Computed values

| Crystal | Space group | System | Functional | Remark | Result |
|---|---|---|---|---|---|
| tetragonal Ca2Pd4AlGe3 | P-4m2, No. 115 | Pb_Al defect, 1 out of 4 | DFT (PBEsol) | - | N(E) within ~0.4 eV of E_F 0.511 states/eV per atom |
| monoclinic In2SnGeTe4 | P2/m, No. 10 | neutral V_Ge defect, 32-atom supercell | r2SCAN+rVV10+SOC | - | N(E) within ~0.4 eV of E_F 0.376 states/eV per atom |
| tetragonal Sr2Zn4GaSn3 | P-4m2, No. 115 | In_Sn defect (4-fold site), 1 out of 12 | DFT (r2SCAN) | - | N(E) within ~0.4 eV of E_F 0.251 states/eV per atom |
| tetragonal WPt6In | P4/mmm, No. 123 | Cd_In defect, 1 out of 4 | DFT (PBEsol) | - | N(E) within ~0.4 eV of E_F 0.614 states/eV per atom |
| hexagonal Ta4Rh3 | P6/mmm, No. 191 | - | HISS | doubtful: the average over energy may be far from the value at the Fermi level itself, and can even change the other way | N(E) within ~0.4 eV of E_F 0.537 states/eV per atom |
| Ta2AlC MAX phase | P63/mmc, No. 194 | N_C defect, 1 out of 8 | r2SCAN+rVV10 | - | N(E) within ~0.4 eV of E_F 0.307 states/eV per atom |
| Mg3Cu8In | Cm | Mn substituting for Cu (site 1 of 4), 1 in 24 | DFT (PBEsol) | - | N(E) within ~0.4 eV of E_F 0.412 states/eV per atom; spin polarization around the Fermi energy -2.98 %; maximum site-projected spin moment 3.295 μB |
| tetragonal Cu2NiZnTe4 | I-42m, No. 121 | P_Te defect, 1 out of 16 | r2SCAN+SOC | - | N(E) within ~0.4 eV of E_F 0.679 states/eV per atom |